First-principles data

Cr3Co2SiC [Fd-3m] | r2SCAN | B0: 267 GPa
SrO2 [I4/mmm] | r2SCAN | B0: 87 GPa
LiCuVO4 [Imma] | r²SCAN+U | B0: 103 GPa
antiperovskite Co3ZnC | r2SCAN | B0: 213 GPa
TiCrMnC [P4/nmm] | PBEsol | B0: 214 GPa
VCr2C2 [Cmcm], no spin | r2SCAN | B0: 305 GPa
BaOs2O6 [P-31m] | r2SCAN | B0: 101 GPa
MnBe3 [Pmm2] | r2SCAN | B0: 108 GPa
spinel ZnIn2O4 [Fd-3m] | r2SCAN | B0: 157 GPa
TaAs [P6_3/mmc] | r2SCAN | B0: 184 GPa
Nb8V3N12 [R-3m] | r2SCAN | B0: 285 GPa
AgZn2InS4 [I-42m] | r2SCAN | B0: 69 GPa
LiNbMoB6 [P6_3/mmc] | r2SCAN | B0: 259 GPa
TaNS [Pmmn] | r2SCAN | B0: 46 GPa
Zr3C2Sb [P6_3/mmc] | r2SCAN | B0: 163 GPa
AcMnN2 [P1] | r2SCAN | B0: 119 GPa